{"formula": "Rh2O3", "sg": "Pbcn", "case": "carriers: holes", "xc": "HSE06", "smallest eigenvalue of the hole effective mass tensor (HSE06, spin-orbit interaction neglected) [m_0]": 2.05, "HSE06 hole effective mass along the heaviest direction without SOC [m_0]": 4.77, "assured hole DOS mass mdh calculated with the HSE06 hybrid functional neglecting spin–orbit coupling [m_0]": 4.66, "hole Fermi surface complexity factor (HSE06, no SOC)": 2.5, "assured p-type complexity factor (non-SOC HSE06)": 2.0, "non-SOC HSE06 minimum direct energy separation between VB and VB−1 near the valence band top [eV]": 0.01}